DFT results

At the r²SCAN+U level, Ti2VO4 [C2/m, #12] (temperature: 300) (remark: without scattering by spins) shows a lattice thermal conductivity along the most conductive direction at 300 K (BTE, r2SCAN+U) of 21.96 W/mK, a r2SCAN+U BTE mean phonon thermal conductivity at 300 K neglecting phonon-isotope scattering of 18.94 W/mK, a κ_L along a at 300 K (BTE, r2SCAN+U) of 13.93 W/mK, a κ_lat,b (300 K, BTE, r²SCAN+U) of 20.28 W/mK and a r²SCAN+U Boltzmann transport lattice thermal conductivity κ_lat along [001] at 300 K of 21.60 W/mK. According to r²SCAN+U, Mn2Sn3O8 [P63mc, #186] (temperature: 300) (remark: without scattering by spins) has a lattice thermal conductivity along the most conductive direction at 300 K (BTE, r2SCAN+U) of 10.21 W/mK, a r2SCAN+U BTE mean phonon thermal conductivity at 300 K neglecting phonon-isotope scattering of 8.64 W/mK, a κ_L along a at 300 K (BTE, r2SCAN+U) of 10.21 W/mK, a κ_lat,b (300 K, BTE, r²SCAN+U) of 10.21 W/mK and a r²SCAN+U Boltzmann transport lattice thermal conductivity κ_lat along [001] at 300 K of 5.13 W/mK. According to r²SCAN+U, In3VO6 [Ia-3] (temperature: 300, grain: 20) (remark: without scattering by spins) has a lattice thermal conductivity along the most conductive direction at 300 K (BTE, r2SCAN+U) of 2.07 W/mK, a r2SCAN+U BTE mean phonon thermal conductivity at 300 K neglecting phonon-isotope scattering of 2.09 W/mK, a κ_L along a at 300 K (BTE, r2SCAN+U) of 2.07 W/mK, a κ_lat,b (300 K, BTE, r²SCAN+U) of 2.07 W/mK and a r²SCAN+U Boltzmann transport lattice thermal conductivity κ_lat along [001] at 300 K of 2.07 W/mK. According to r²SCAN+U+rVV10, MnVO4 [Cmcm, #63] (temperature: 300, grain: 50) (remark: without scattering by spins) has a lattice thermal conductivity along the most conductive direction at 300 K (BTE, r2SCAN+U) of 7.44 W/mK, a r2SCAN+U BTE mean phonon thermal conductivity at 300 K neglecting phonon-isotope scattering of 6.77 W/mK, a κ_L along a at 300 K (BTE, r2SCAN+U) of 7.42 W/mK, a κ_lat,b (300 K, BTE, r²SCAN+U) of 5.44 W/mK and a r²SCAN+U Boltzmann transport lattice thermal conductivity κ_lat along [001] at 300 K of 7.44 W/mK.